With DFT-r2SCAN, we obtain for Sc2AuGe3 (P3m1) a formation energy from the elements of -0.53 eV per atom. With PET-OMat-S (machine-learned potential), we obtain for Sc7Ni2Te2 (Imm2) a formation energy from the elements of -0.64 eV per atom. Calculations on Sc2BiSbS6 (Cm) with r2SCAN+D3(BJ) yield a formation energy from the elements of -1.31 eV per atom. Calculations on In2Ga3NSb4 (R3m) with WC (remark: doubtful: it includes the strain energy of another functional's geometry) yield a formation energy from the elements of 0.13 eV per atom. Calculations on LiSeAsO (Cm) with DFT-PBEsol yield a formation energy from the elements of -0.98 eV per atom. With PET-OMat-S (machine-learned potential), we obtain for Ba2SrRhSe6 (Fm-3m) a formation energy from the elements of -1.02 eV per atom. Calculations on CaIn2Te4 (I422) with PET-OMat-S (machine-learned potential) yield a formation energy from the elements of -0.64 eV per atom. Calculations on ordered HfPtSe2.5Te1.5 (Pm) with vdW-DF3-opt1 (remark: doubtful: it includes the strain energy of another functional's geometry) yield a formation energy from the elements of -0.69 eV per atom. Calculations on RbNa2VO4 (I-42m) with DFT-r2SCAN yield a formation energy from the elements of -2.39 eV per atom. Calculations on Na2RbAsF6 (Fm-3m) with MS-PBEl yield a formation energy from the elements of -2.17 eV per atom. Calculations on ordered Cd0.4Hg0.2Zn0.4Te (R3m) (ordering with R3m symmetry, 30% of pairs unlike) with DFT-r2SCAN yield a formation energy from the elements of -0.47 eV per atom. Calculations on TiRuSi (P-62m) with DFT-HSE06 (remark: doubtful: it includes the strain energy of another functional's geometry) yield a formation energy from the elements of -0.99 eV per atom.